Calculated properties

3C-silicon carbide [F4̄3m], +2.25% biaxial strain in (110), no Poisson relaxation by GFN1-xTB (tight binding) -> theoretical direct band gap 3.655 eV; vs measured: unstrained SiC (3C, F-43m): smallest direct gap = 5.8 eV (X5v-X1c critical point transition, assigned with band calculation, reflectivity)
Zr₉V₄Cr intermetallic [P6₃/mmc] by PBE -> length of lattice vector a 8.913 Å, lattice constant c 7.989 Å
Co3NiAl2 [Amm2] by PBEsol -> magnetization M 0.63 Bohr magnetons per atom
Gd2Ga3Ge4 [Cmce] by PBE+U -> magnetization M 0.00 Bohr magnetons per atom
Cu₂Pt intermetallic [Immm] by SCAN (remark: doubtful: it includes the strain energy of another functional's geometry) -> E_form -0.17 eV/atom
IrCu intermetallic [P6̄m2], same cell size and shape as NiCu by SCAN -> electronic density of states near the Fermi level (within about 0.2 eV) 0.814 states/eV per atom, Fermi velocity averaged over the Fermi surface 4.147 10⁵ m/s
Ta₂Co₃Ag intermetallic [R3̄m] by MACE-MPA-0 (machine-learned potential) -> frequency of the lowest Γ-point optical mode (negative values denote imaginary frequencies) -46.24 1/cm
Mg₂Zn₂S₃Se [P3m1], (101̄0) in-plane biaxial strain of +1.6% by HSE06@PBE -> theoretical band-gap energy 2.81 eV